Formula, Symmetry, System, Method, Result
Mn6Ni16As7, Fm-3m, -, DFT-r2SCAN, Mn 3d PDOS per atom integrated over occupied states 5.6; centre of gravity of the occupied Mn 3d states with respect to the Fermi energy -2.89 eV; Ni 3d PDOS per atom integrated over occupied states 8.9; centre of gravity of the occupied Ni 3d states with respect to the Fermi energy -2.20 eV; As 4s PDOS per atom integrated over occupied states 1.6; centre of gravity of the occupied As 4s states with respect to the Fermi energy -13.06 eV
Pb5GeBr12, C2/m, -, r2SCAN+rVV10, average QTAIM charge of Pb 1.19 e; average QTAIM charge of Ge 1.01 e; average QTAIM charge of Br -0.58 e
intermetallic Pd2Au8Sn, "C2/m, No. 12", 119Sn nuclear gamma resonance (NGR) spectrum, DFT-r2SCAN, Sn isomer shift δ (vs. CaSnO3 or SnO2) 2.13 mm/s; Mössbauer quadrupole splitting of tin 0.13 mm/s; EFG tensor eigenvalue Vzz for Sn -1.44 ×10²¹ V/m²; Sn-site field-gradient asymmetry parameter 0.75
beta-Al9Mn3Si, -, -, DFT-r2SCAN, logarithmic volume derivative of the magnetic moment 1.83; bulk modulus B 116 GPa